[LDA on r2SCAN+rVV10 geometries] unsupported 6-cation-layer (100) slab cleaved from ferroelectric o-HfO2 (Pca21), polar axis c, 1×2 cell, bare, doped with 2 Nd for Hf and 1 O vacancy per 51 Å² cell, dopants in the outermost cation layer (remark: not checked against measurements; the doped film is only metastable; includes a lasting rearrangement of the host): solution energy of neodymium for host + hexagonal Nd2O3 → Nd-doped host + monoclinic HfO2 = -0.387 eV per Nd, doping-induced change in the vacuum level difference (dopant-side surface minus opposite surface) = -0.98 eV